Calculations on Al3V3O8 [R-3m] with DFT (r2SCAN) yield a shear modulus G of 110 GPa and a tensile modulus of 281 GPa. Calculations on LiAl6Sb6Br [Pmn21] with r2SCAN+rVV10 yield a shear modulus G of 21 GPa and a tensile modulus of 54 GPa. Calculations on Mg3Co2Mn2O8 [C2/m] with r2SCAN+U yield a shear modulus G of 88 GPa and a tensile modulus of 222 GPa. Calculations on V4CrRu6Te [I4/mmm] with DFT (r2SCAN) yield a shear modulus G of 44 GPa and a tensile modulus of 109 GPa. Calculations on Mg11Hf11TiAgB48 [P6/mmm] with DFT-PBEsol yield a shear modulus G of 133 GPa and a tensile modulus of 324 GPa. Calculations on NaLiAl2Te4 [I-4] with DFT (r2SCAN) yield a shear modulus G of 10 GPa and a tensile modulus of 27 GPa. With DFT (r2SCAN), we obtain for Ba2CdAs2 [Pnma] a shear modulus G of 21 GPa and a tensile modulus of 53 GPa. Calculations on barium hexafluoronickelate(IV) [R-3m] with r2SCAN+U yield a shear modulus G of 26 GPa and a tensile modulus of 67 GPa. With r2SCAN+U, we obtain for Ti3O4 [C2/m] a shear modulus G of 81 GPa and a tensile modulus of 207 GPa. Calculations on CrZr2VN4 [Cm] with DFT (r2SCAN) yield a shear modulus G of 166 GPa and a tensile modulus of 406 GPa. Calculations on Sc5AsSe4 [Immm] with DFT (r2SCAN) yield a shear modulus G of 49 GPa and a tensile modulus of 125 GPa. With r2SCAN+U, we obtain for Mn3In3TiSbO12 [P1] a shear modulus G of 69 GPa and a tensile modulus of 181 GPa.